First-principles data

Compound; Space group; Case; Functional; Remark; Result
single W adatom on the Ta(110) surface alloy with 25 at.% Sb in the outermost layer; -; -; r2SCAN+rVV10; "this method missed its lab check on metal adatoms; the added element's arrangement is assumed; one such structure, met by chance"; free-atom-referenced adsorption energy once the atom has entered or restructured the surface -8.591 eV
interstitial H in amorphous In-Sn-Zn oxide (In:Sn:Zn = 3:1:2); -; charge +1, as a hydroxyl whose O is bonded to Sn at 2.05 Å, Zn at 2.11 Å, Zn at 2.12 Å, with the next O 1.63 Å from H; DFT (r2SCAN); "a learned potential made the glass; this method's wavenumbers just missed their lab check"; "harmonic O-H stretching frequency 2911 1/cm; O–H bond length 1.006 Å; Bader net charge on hydrogen 0.62 e"
amorphous In-Ga-Zn-O (In:Ga:Zn = 2:3:1); -; "O atom (bonded to 3 Ga; 3.42 Å from the defect) at interstitial H (charge -1; as a hydroxyl; nearest metals Zn at 2.4 Å, In at 2.5 Å, In at 2.5 Å, Ga at 2.7 Å and Ga at 2.7 Å)"; LAK on r2SCAN geometries; "such values missed their lab check; a learned potential made the glass; metals trap two of the electrons, and in HSE06 such forms are almost never as stable as charge +1"; C_Q(¹⁷O) 5.89 MHz
Si₂N₂O; -; Si recoil, sinoite structure with axes ordered c < b < a, struck atom with 3 N and 1 O neighbours, 200-atom supercell at 0 K, kicked along [0.15 0.22 -1], 48° from pointing at a bonded neighbour, on a path that misses the N atom 3.1 Å ahead by 0.8 Å, one trajectory after a 61.6 eV recoil; r2SCAN molecular dynamics; -; "kinetic energy of the primary knock-on atom at 413.06 fs 0.17 eV; kinetic energy of the primary knock-on atom at 620.26 fs 0.18 eV"
bare, unpassivated (110) GaAs; -; "C atom (bonded to 3 H and Al; one of 2 alike) of intact adsorbed AlMe3, areal coverage of 0.74 per square nanometer"; r2SCAN ΔSCF on r2SCAN+rVV10 geometries; not checked against measurements; "C 1s binding energy shift relative to C bonded to 3 H and Al in gas-phase trimethylaluminum -1.00 eV; initial-state C 1s binding-energy shift vs. C bound to 3 H and Al in gas-phase trimethylaluminum 0.53 eV; final-state part of the C 1s binding-energy shift vs. C bonded to 3 H and Al in gas-phase TMA -1.53 eV"
HfZrO4; Pc; C on O's site next to F on O's site, polar orthorhombic phase, Hf and Zr in alternate (001) planes, charge -2, spin 1/2, on the O site with 1 Hf and 2 Zr at a mean 2.11 Å and the O site with 2 Hf and 2 Zr at a mean 2.19 Å, about C1 symmetry, nucleus: C with 2 Zr at 2.09 to 2.15 Å and 2 Hf at 2.12 to 2.14 Å, part of the defect, 4.67 Å from the atom with the most spin; r2SCAN on HSE06 geometries; in a test radical the isotropic part was over 25% off the all-electron value; "isotropic ¹³C hyperfine coupling constant -0.07 MHz; anisotropic ¹³C HFC A_aniso (A∥ = A_iso + 2A_aniso) 0.13 MHz"
argutite (GeO₂); -; Pd_{Ge}, overall spin moment 0 μB when the defect charge is 0, 1 μB when it is -1; DD-r2SCAN; -; "ε(-/0) − E_v 3.29 eV; E_c − ε(-/0) 1.71 eV"
acetylacetone (enol) adsorbed on β-Si3N4(0001) with 6.0 Si-H and 6.0 NH per nm²; -; non-dissociative adsorption, θ = 0.67 nm⁻²; r2SCAN+rVV10; -; "net atoms-in-molecules (Bader) charge on the adsorbate -0.01 e; E_vac(after adsorption) − E_vac(before adsorption) -0.39 eV"
amorphous In-Ga-Zn-O (In:Ga:Zn = 1:3:2); -; O atom (of those within 4 Å) whose 1s level changes most at interstitial H (charge -1); HSE06 ΔSCF on r2SCAN geometries; "not checked against measurements; a learned potential made the glass; without the cell's charged background, about 0.2 eV higher per unit of positive charge; some sites aren't minima in HSE06; some sites include a lasting rearrangement of the glass; most sites probably have a lower form"; "O 1s ⟨ΔE_b⟩ over the 6 sites with bonds to 1 In, 1 Ga and 1 Zn (zero at the mean O binding energy of the film without defects) -0.75 eV; O 1s ⟨ΔE_b⟩ over the 4 sites with bonds to 1 In, 1 Ga and 2 Zn (zero at the mean O binding energy of the film without defects) -0.51 eV"
Re; P6₃/mmc, no. 194; substrate-free layer, 0.48 nm thick, parallel to the (101̄0) plane, 4 atomic layers, both surfaces Re-terminated and cleaved 0.80 Å above the next layer, T = 300 K, transport along [12̄10]; PBEsol on rescaled r2SCAN geometries; not checked against measurements; "ballistic conductance per unit width 9.46 G₀/nm; Sharvin conductance per unit area 1.54 ×10¹⁵ S/m²; ballistic conductance per unit area normalised by its bulk value 1.33; relative conductivity σ/σ_bulk (constant-τ approximation, same τ for both) 1.27"
single Sb adatom at a triangular-microfacet step edge (B step) on the (111) face of Cu; -; -; r2SCAN+rVV10; not checked against measurements; E_ad at the lower side of the step edge (isolated-atom reference, negative = stable) -4.142 eV
the aqueous oxidation of the Ge-Sn bond of GeH2(OH)-SnH3 (a cluster model of GeSn) by H2O2; -; 3 further explicit waters, etchant at 1 mol/L, multistep oxidation; PBE0-D3(BJ)/SMD//B3LYP-D4; this method missed its lab check; "complexation free energy at 25 °C (reactant complex minus separated reactants) 18.8 kJ mol⁻¹; relative Gibbs free energy of TS1 (Ge-O bond forming and 2 H transfers, 25 °C, separated reactants set to zero) 87.2 kJ mol⁻¹; free energy of the adduct intermediate relative to the isolated reactants at 25 °C 84.9 kJ mol⁻¹; ΔG(isolated reactants → TS2) at 25 °C (Sn-O forms while Ge-Sn and O-O break in TS2) 120.2 kJ mol⁻¹; Gibbs energy ΔG of the post-reactive complex relative to the reactants at infinite separation (25 °C) -331.1 kJ mol⁻¹"